Within PBEsol, a (001)-oriented RuNiGeSi surface (#4) (4.6 Å thick layer) is found to have a density of states within about 0.2 eV of the Fermi level of 0.419 states/eV per atom.